According to r2SCAN meta-GGA, Rh6CaSi3As (P-6m2) has an occupation n_4d per Rh atom of 8.4, a band center ε_4d − E_F of occupied Rh states of -2.91 eV, an occupation n_3p per Si atom of 2.7, a band center ε_3p − E_F of occupied Si states of -4.10 eV, an occupation n_4s per As atom of 1.5 and a band center ε_4s − E_F of occupied As states of -12.89 eV. According to r2SCAN meta-GGA, CuPdRu2Sc4 (R-3m) has an occupation n_3d per Cu atom of 9.7 and a band center ε_3d − E_F of occupied Cu states of -3.44 eV. According to r2SCAN meta-GGA, Sn3Ca5F (I4/mcm) has an occupation n_5s per Sn atom of 1.7, a band center ε_5s − E_F of occupied Sn states of -6.73 eV, an occupation n_5p per Sn atom of 4.1, a band center ε_5p − E_F of occupied Sn states of -1.30 eV, an occupation n_2p per F atom of 5.8 and a band center ε_2p − E_F of occupied F states of -7.35 eV. At the r2SCAN+rVV10 level, SnPuK2S4 (P2/m) shows an occupation n_3p per K atom of 6.0, a centroid of the occupied K 3p PDOS (E_VBM = 0) of -13.96 eV, an occupation n_6d per Pu atom of 2.3, an occupation n_5f per Pu atom of 5.1, a centroid of the occupied Pu 5f PDOS (E_VBM = 0) of -1.55 eV and an occupation n_5s per Sn atom of 1.8. According to r2SCAN meta-GGA, LaGe3 (R-3m) has an occupation n_4p per Ge atom of 2.5 and a band center ε_4p − E_F of occupied Ge states of -3.24 eV. According to r2SCAN meta-GGA, Sc3As2P (P-3m1) has an occupation n_3d per Sc atom of 1.8, an occupation n_4s per As atom of 1.6, a band center ε_4s − E_F of occupied As states of -10.65 eV, an occupation n_4p per As atom of 4.1, a band center ε_4p − E_F of occupied As states of -2.55 eV and an occupation n_3p per P atom of 4.1. According to r2SCAN meta-GGA, Cr2SrB6 (Immm) has an occupation n_3d per Cr atom of 5.0, a band center ε_3d − E_F of occupied Cr states of -2.73 eV, an occupation n_2p per B atom of 2.6 and a band center ε_2p − E_F of occupied B states of -4.55 eV. According to r2SCAN+rVV10, C10H8N4S (P3221) has an occupation n_3p per S atom of 3.7 and a centroid of the occupied S 3p PDOS (E_VBM = 0) of -3.35 eV. At the r2SCAN meta-GGA level, ZnPt4Pd3 (C2/m) shows an occupation n_4d per Pd atom of 9.3, a band center ε_4d − E_F of occupied Pd states of -2.64 eV, an occupation n_5d per Pt atom of 9.0, a band center ε_5d − E_F of occupied Pt states of -3.29 eV, an occupation n_3d per Zn atom of 10 and a band center ε_3d − E_F of occupied Zn states of -7.24 eV. At the r2SCAN meta-GGA level, GaIr5Sc2B2 (P4/mbm) shows an occupation n_3d per Sc atom of 1.8, a band center ε_3d − E_F of occupied Sc states of -3.17 eV, an occupation n_5d per Ir atom of 7.9, a band center ε_5d − E_F of occupied Ir states of -3.71 eV, an occupation n_4s per Ga atom of 1.1 and a band center ε_4s − E_F of occupied Ga states of -8.14 eV. At the r2SCAN+U+rVV10 level, GaTiI4 (C2/m) shows an occupation n_4s per Ga atom of 1.9, a centroid of the occupied Ga 4s PDOS (E_VBM = 0) of -4.20 eV, an occupation n_4p per Ga atom of 1.2, an occupation n_3d per Ti atom of 2.6, a centroid of the occupied Ti 3d PDOS (E_VBM = 0) of -2.61 eV and an occupation n_5p per I atom of 5.2. According to r2SCAN meta-GGA, Cu2GeS3 (P31m) has an occupation n_3d per Cu atom of 9.7, a band center ε_3d − E_F of occupied Cu states of -2.58 eV, an occupation n_4s per Ge atom of 1.4, a band center ε_4s − E_F of occupied Ge states of -10.81 eV, an occupation n_4p per Ge atom of 2.1 and an occupation n_3p per S atom of 4.7.